1. diamond cubic Si in Fd-3m, In_Si-Fe_i associate, charge 0, spin 3/2, about C2v symmetry, nucleus: Si with 4 Si at 2.34 to 2.41 Å and 1 Fe at 2.78 Å, 2.78 Å from the atom with the most spin, mean of 4 alike: hybrid DFT (HSE06) spin density integrated over the atom's Voronoi cell -0.014 electrons, l = 0 projected spin population in the atom's PAW sphere 0.001 electrons, p-orbital spin population in the atom's PAW sphere -0.008 electrons, d-projected spin magnetization within the atom's PAW sphere 0.002 electrons
2. m-HfO2, F_O-N_i associate, charge +1, spin 1/2, on the O site with 3 Hf at a mean 2.08 Å, about C1 symmetry, nucleus: F with 3 Hf at 2.15 to 2.26 Å and 1 O at 2.45 Å, part of the defect, 2.54 Å from the atom with the most spin: hybrid DFT (HSE06) (remark: this charge is never the stable one) spin density integrated over the atom's Voronoi cell 0.002 electrons, p-orbital spin population in the atom's PAW sphere 0.001 electrons
3. 4H-SiC, F_C, 4H polytype, charge +2, spin 1/2, on the quasi-cubic site of C, about Cs symmetry, nucleus: Si with 3 C at 1.82 to 1.85 Å and 1 F at 1.87 Å, 3.52 Å from the atom with the most spin: DD-PBE0 on HSE06 geometries (remark: this charge is never the stable one) spin density integrated over the atom's Voronoi cell 0.038 electrons
4. α-quartz SiO2, N_i, charge 0, spin 1/2, about C1 symmetry, nucleus: Si with 4 O at 1.61 to 1.62 Å, 2.74 Å from the atom with the most spin: r2SCAN on HSE06 geometries spin density integrated over the atom's Voronoi cell 0.001 electrons